When zinc-blende boron monophosphide (shear strain of +3% between the [110] and [001] directions) is calculated with r²SCAN, the total energy per atom referenced to zero strain is 6.470 meV per atom and the tangential stress is 5.920 GPa.
We ran TM on tetragonal KMg4SbBi2 in P4/mmm (uniaxially strained by +1.6% along [001]) and found that its total energy per atom referenced to zero strain is 0.846 meV per atom and its σ_uniaxial (tensile > 0) is 0.584 GPa.
When tetragonal sodium silver aluminum sulfide (NaAgAl2S4) in I-4 (+2% isotropic strain within the (001) plane) is calculated with N12, the total energy per atom referenced to zero strain is 2.288 meV per atom and the mean biaxial stress (tension positive) is 0.891 GPa.
We ran r²SCAN on Mg2SSe in P-4m2 (+1.5% biaxial strain in the (100) plane) and found that its total energy per atom referenced to zero strain is 3.131 meV per atom and its mean biaxial stress (tension positive) is 1.405 GPa.
We ran MACE-MPA-0 (machine-learned potential) on PtNiSi in P3m1 (+3.6% uniaxial strain along [1-100]) and found that its total energy per atom referenced to zero strain is 6.732 meV per atom and its σ_uniaxial (tensile > 0) is 4.161 GPa.
We ran SevenNet-0 (machine-learned potential) on AlB2-type scandium diboride (uniaxially strained by -1.5% along [0001]) and found that its total energy per atom referenced to zero strain is 1.228 meV per atom and its σ_uniaxial (tensile > 0) is -2.652 GPa.
We ran vdW-DF-C09 on orthorhombic Ca3SeC3 in Cmmm (uniaxially strained by +1.5% along [010]) and found that its total energy per atom referenced to zero strain is 2.343 meV per atom and its σ_uniaxial (tensile > 0) is 2.442 GPa.
When monoclinic CuHg2GaTe3S in Cm (+3.6% isotropic strain within the (001) plane) is calculated with PET-OMAD-S+D3(BJ) (machine-learned potential), the total energy per atom referenced to zero strain is 8.947 meV per atom and the mean biaxial stress (tension positive) is 1.468 GPa.
We ran SevenNet-0 (machine-learned potential) on SrAg2Ga in R-3m (-1.6% uniaxial strain along [1-100]) and found that its total energy per atom referenced to zero strain is 1.079 meV per atom and its σ_uniaxial (tensile > 0) is -0.866 GPa.
We ran PET-OMAD-S (machine-learned potential) on cubic magnesium lutetium oxide (MgLu3O) in Pm-3m (+2% isotropic strain within the (111) plane) and found that its total energy per atom referenced to zero strain is 7.828 meV per atom and its mean biaxial stress (tension positive) is 3.025 GPa.
We ran PET-OMat-S+D3(BJ) (machine-learned potential) on rhombohedral hafnium tin platinum selenide (HfSnPtSe6) in R3 (-1.2% isotropic strain within the (0001) plane) and found that its total energy per atom referenced to zero strain is 2.483 meV per atom and its mean biaxial stress (tension positive) is -1.419 GPa.
When VPd2Pt in P4/mmm (-0.8% biaxial strain in the (100) plane) is calculated with SevenNet-l3i5 (machine-learned potential), the total energy per atom referenced to zero strain is 1.395 meV per atom and the mean biaxial stress (tension positive) is -1.900 GPa.
When tetragonal BSi2As in I-42d (-0.5% isotropic strain within the (100) plane) is calculated with SOGGA, the total energy per atom referenced to zero strain is 0.566 meV per atom and the mean biaxial stress (tension positive) is -1.116 GPa.
When TlAsF6 in R-3 (-3% biaxial strain in the (11-20) plane) is calculated with PET-OMat-S (machine-learned potential), the total energy per atom referenced to zero strain is 2.953 meV per atom and the mean biaxial stress (tension positive) is -1.050 GPa.
When rhombohedral Cd5SSeTe3 in R3m (uniaxially strained by -0.8% along [0001]) is calculated with Stillinger-Weber (force field), the total energy per atom referenced to zero strain is 0.445 meV per atom and the σ_uniaxial (tensile > 0) is -0.578 GPa.
When rhombohedral GeAs2Te4 in R-3m (uniaxially strained by -2.4% along [1-100]) is calculated with rVV10, the total energy per atom referenced to zero strain is 3.459 meV per atom and the σ_uniaxial (tensile > 0) is -1.573 GPa.
We ran PET-OMAD-S (machine-learned potential) on tetragonal tungstia in P4/ncc (uniaxially strained by -3% along [110]) and found that its total energy per atom referenced to zero strain is 9.474 meV per atom and its σ_uniaxial (tensile > 0) is -7.849 GPa.
We ran TM on tetragonal magnesium zinc oxide (Mg3ZnO4) in P4/mmm (uniaxially strained by -3% along [100]) and found that its total energy per atom referenced to zero strain is 8.381 meV per atom and its σ_uniaxial (tensile > 0) is -9.358 GPa.
When c-boron nitride (uniaxially strained by +3.6% along [111]) is calculated with r²SCAN, the total energy per atom referenced to zero strain is 21.54 meV per atom and the σ_uniaxial (tensile > 0) is 31.67 GPa.
We ran GGA-PBEsol on cubic MgLaCu2 intermetallic in Fm-3m (+1.2% isotropic strain within the (111) plane) (remark: doubtful) and found that its total energy per atom referenced to zero strain is 0.254 meV per atom.
When monoclinic Cd2Zn2Se3Te in Pm (shear strain of +2.25% between the [001] and [010] directions) is calculated with r²SCAN, the total energy per atom referenced to zero strain is 0.812 meV per atom and the tangential stress is 0.426 GPa.
We ran r²SCAN on trigonal Zn2STe in P3m1 (uniaxially strained by +3% along [11-20]) and found that its total energy per atom referenced to zero strain is 4.847 meV per atom and its σ_uniaxial (tensile > 0) is 2.119 GPa.
We ran LDA on PbSnSSe in R3m (+1.6% uniaxial strain along [1-100], other dimensions held) and found that its total energy per atom referenced to zero strain is 2.023 meV per atom and its σ_uniaxial (tensile > 0) is 1.606 GPa.
When rhombohedral Ag3AuTeSe in R3 (-1.6% isotropic strain within the (0001) plane) is calculated with PET-MAD-S 1.6 (machine-learned potential), the total energy per atom referenced to zero strain is 2.867 meV per atom and the mean biaxial stress (tension positive) is -1.183 GPa.